compound; space group; system; method; remark; carbon-13 contact hyperfine coupling [MHz]; dipolar ¹³C hyperfine coupling constant T (A∥ = a_iso + 2T) [MHz]
4H-SiC; P63mc; Mg on Si's site next to Si on C's site, 4H polytype, charge +1, spin 1/2, on the hexagonal site of Si and the quasi-cubic site of C, about Cs symmetry, nucleus: C with 4 Si at 1.86 to 1.90 Å, 3.44 Å from the atom with the most spin, mean of 2 alike; r2SCAN on HSE06 geometries; "this charge is never the stable one; in a test radical the isotropic part was over 25% off the all-electron value"; 8.00; 2.47